With r²SCAN+rVV10, we obtain for melt-quenched amorphous SnO2–In2O3–Ga2O3 (81.7 mol% SnO2, 13 mol% In2O3, 5.3 mol% Ga2O3) (remark: a learned potential made the glass) a Cahill-Pohl minimum thermal conductivity at 300 K of 0.97 W/(m K), a Cahill-Pohl minimum thermal conductivity at high temperature of 1.1 W/(m K), a longitudinal speed of sound of 5.30 km/s and a transverse speed of sound of 2.73 km/s.